Computed values

Q: What does r²SCAN give for θ-CuAl2 [I4/mcm]?
A: The DOS at EF is 0.32 per eV per atom.

Q: What does r²SCAN give for Zr5Ni4P4 [I4/m]?
A: The DOS at EF is 0.65 per eV per atom.

Task: estimate the r²SCAN result for Ni8RuRh2 [C2/m].
Answer: DOS at EF 1.00 per eV per atom

Q: What does r²SCAN give for Al5Ge [Cmmm]?
A: The DOS at EF is 0.37 per eV per atom.

Q: What does r²SCAN give for Fe4Ni7Rh [P-1]?
A: The DOS at EF is 0.66 per eV per atom.

Q: What does r²SCAN give for Hf6CoIr5 [P2/m]?
A: The DOS at EF is 0.53 per eV per atom.

Task: estimate the r2SCAN+rVV10 result for In2ZrNb2S6 [R32].
Answer: DOS at EF 0.44 per eV per atom

Q: What does r²SCAN give for GaAl14Si [Amm2]?
A: The DOS at EF is 0.36 per eV per atom.

Q: What does r²SCAN give for Sr2Pd4In3Bi [P-4m2]?
A: The DOS at EF is 0.39 per eV per atom.

Task: estimate the r²SCAN result for ScZrCuZn [F-43m].
Answer: DOS at EF 0.70 per eV per atom

Task: estimate the r²SCAN result for La8RhIr3Au4 [R-3m].
Answer: DOS at EF 0.43 per eV per atom

Q: What does r²SCAN give for BaZn2Al3 [P6/mmm]?
A: The DOS at EF is 0.39 per eV per atom.

Task: estimate the r²SCAN result for Hf3ZrAs4 [P3m1].
Answer: DOS at EF 0.30 per eV per atom

Task: estimate the r²SCAN result for MoNi9Ge2 [P4/mmm].
Answer: DOS at EF 0.79 per eV per atom

Q: What does r²SCAN give for Pt4GaSi [P4/mmm]?
A: The DOS at EF is 0.14 per eV per atom.

Q: What does r²SCAN give for Sc3Cu4Si2 [P-62m]?
A: The DOS at EF is 0.48 per eV per atom.

Q: What does r²SCAN give for NbFeP [Pnma]?
A: The DOS at EF is 0.26 per eV per atom.

Q: What does r²SCAN give for Hf4Co2Ga5 [P2/m]?
A: The DOS at EF is 0.41 per eV per atom.

Task: estimate the r²SCAN result for cesium-intercalated graphite (CsC8) [P6_222].
Answer: DOS at EF 0.18 per eV per atom

Task: estimate the r²SCAN result for Sc3Pd5Zn [P6_3/mcm].
Answer: DOS at EF 0.48 per eV per atom

Task: estimate the r²SCAN result for Hf2Zr3TaN6 [C2/m].
Answer: DOS at EF 0.36 per eV per atom

Task: estimate the r²SCAN result for Sc2MgInN [P4/mmm].
Answer: DOS at EF 0.096 per eV per atom

Q: What does r²SCAN give for La2Ni4Cu5 [Fmmm]?
A: The DOS at EF is 0.42 per eV per atom.

Task: estimate the r²SCAN result for Ca6Ag2Al [Immm].
Answer: DOS at EF 0.68 per eV per atom

Task: estimate the r2SCAN+U result for AgCo(SO4)2 [C2/m].
Answer: DOS at EF 0.091 per eV per atom

Q: What does r²SCAN give for Nb4SnC2Bi [P-6m2]?
A: The DOS at EF is 0.47 per eV per atom.

Task: estimate the r²SCAN result for MgHfNiRh [F-43m].
Answer: DOS at EF 0.61 per eV per atom

Task: estimate the r2SCAN+rVV10 result for PdBi2 [Fm-3m].
Answer: DOS at EF 0.34 per eV per atom

Task: estimate the r²SCAN result for AgMnS2 [P63/mmc].
Answer: DOS at EF 0.50 per eV per atom

Task: estimate the r²SCAN result for HfZn3 [Cmcm].
Answer: DOS at EF 0.34 per eV per atom

Task: estimate the r²SCAN result for Ta6MoPd [I4/mmm].
Answer: DOS at EF 0.50 per eV per atom

Q: What does r²SCAN give for Ca2MgAl [P4/mmm]?
A: The DOS at EF is 0.58 per eV per atom.